Computed values

| formula | symmetry | system | theory | remark | result |
|---|---|---|---|---|---|
| triniobium aluminide (Nb₃Al) | No. 223 | added Nb atom, having taken the site of one Al, which it pushed off | LAK + defect scattering theory | not checked against measurements; the lattice has imaginary phonons in one or more functionals; may not be converged with the cell's size; less reliable, as a host atom has left its site; may depend on the cell's size | residual resistivity per atomic percent in the dilute limit 71.2 μΩ cm per at.% |
| Al3Sc | Pm-3m | interstitial O next to a vacancy of Al, in a hole beside the vacant site | r²SCAN + defect scattering theory | not checked against measurements | residual resistivity per atomic percent in the dilute limit 19.8 μΩ cm per at.% |
| cobalt disilicide (CoSi₂) | No. 225 | added Si atom, having taken the site of one Co, which it pushed off | PBEsol + defect scattering theory | not checked against measurements; less reliable, as a host atom has left its site | residual resistivity per atomic percent in the dilute limit 14.9 μΩ cm per at.% |
| Al₆Re | No. 63 | defect pair of the O interstitial and an Al-site vacancy (Oᵢ–V(Al)), vacancy on the 8f Al site, in a hole beside the vacant site | PBEsol + defect scattering theory | not checked against measurements; only the initial slope, as a whole at.% may add far less | average residual resistivity per at.% over crystal directions, dilute limit 74.3 μΩ cm per at.% |
| pentatitanium trisilicide (Ti₅Si₃) | No. 193 | defect pair of the C interstitial and a Ti-site vacancy (Cᵢ–V(Ti)), vacancy on the 6g Ti site | RPBE + defect scattering theory | not checked against measurements; only the initial slope, as a whole at.% may add far less; probably only metastable against splitting into two defects | average residual resistivity per at.% over crystal directions, dilute limit 101 μΩ cm per at.% |
| Al₃Ni | No. 62 | rearranged defect that replaces one Al with O | PBEsol + defect scattering theory | not checked against measurements | average residual resistivity per at.% over crystal directions, dilute limit 47.5 μΩ cm per at.% |
| copper dialuminide (CuAl₂) | No. 140 | defect pair of the N interstitial and an Al-site vacancy (Nᵢ–V(Al)) | r²SCAN + defect scattering theory | not checked against measurements | average residual resistivity per at.% over crystal directions, dilute limit 16.1 μΩ cm per at.%; dilute-limit defect resistivity per at.% for current along a 16.4 μΩ cm per at.%; Δρ0,c per at.% in the dilute limit 15.5 μΩ cm per at.% |
| Al₃Hf | No. 139 | added Hf atom, having taken the site of one Al, which it pushed off, D022 structure | r²SCAN + defect scattering theory | not checked against measurements; less reliable, as a host atom has left its site | average residual resistivity per at.% over crystal directions, dilute limit 18.9 μΩ cm per at.%; dilute-limit defect resistivity per at.% for current along a 18.9 μΩ cm per at.%; Δρ0,c per at.% in the dilute limit 18.8 μΩ cm per at.% |
| Al₂Sc | No. 227 | defect pair of the N interstitial and a Sc-site vacancy (Nᵢ–V(Sc)), in a hole beside the vacant site | RPBE + defect scattering theory | not checked against measurements | residual resistivity per atomic percent in the dilute limit 46.0 μΩ cm per at.% |
| lanthanum disilicide (LaSi₂) | No. 141 | defect pair of the O interstitial and a Si-site vacancy (Oᵢ–V(Si)) | LAK + defect scattering theory | not checked against measurements | average residual resistivity per at.% over crystal directions, dilute limit 30.8 μΩ cm per at.% |
| CuAl | No. 12 | defect pair of the F interstitial and a Cu-site vacancy (Fᵢ–V(Cu)), vacancy on the 4i Cu site whose nearest neighbor is Al at 2.49 Å, cell with β = 125° | LAK + defect scattering theory | not checked against measurements | average residual resistivity per at.% over crystal directions, dilute limit 12.9 μΩ cm per at.% |